monoclinic CaWO4 (C2/c, #15), zirconium substituting for calcium, 1 out of 4 by DFT-r2SCAN (remark: doubtful: the moment doesn't fit the electron count, so bands are partly filled on this k-mesh) => calculated largest Eg near the Fermi energy 3.108 eV, calculated HOMO-LUMO gap 0.000 eV
tetragonal Cs2AgAuCl6(1 0 0) surface (I4/mmm, #139), film thickness 14.4 Å by DFT-r2SCAN => surface energy 0.17 J/m²
monoclinic LiLa2SbO6(0 1 0) surface (P21/c, #14), film thickness 11.5 Å by HSEsol+SOC => electron affinity 2.69 eV
monoclinic LaNi6Cu6 (C2/m, #12), cobalt substituting for nickel (12-fold site), 1 out of 12 by TM (remark: doubtful: it includes the strain energy of another functional's geometry) => substitution energy 0.49 eV
hexagonal Ti4SiC2As(11-20) surface (P-6m2, #187), film thickness 4.6 Å by DFT-PBEsol => surface energy 2.47 J/m²
monoclinic Mg3Zn8Ga (Cm, #8), neutral vacancy on the magnesium sublattice (next to 1 Ga, 3 Mg and 12 Zn), vs. pure elements, 36 atoms/cell by DFT (LDA) (remark: doubtful: it includes the strain energy of another functional's geometry) => defect formation enthalpy ΔHf 1.89 eV
CsLiI2 (P4/nmm), neutral Li vacancy, 64-atom cell, from the pure elements by DFT-PBEsol => defect formation enthalpy ΔHf 3.01 eV
orthorhombic ordered Cd0.75Zn0.25O (Cmmm, #65), neutral vacancy on the cadmium sublattice (site 2 of 2), 32-site supercell by DFT (LDA) (remark: doubtful) => total spin moment ms of the cell 0.231 μ_B, largest atomic spin magnetic moment 0.028 μ_B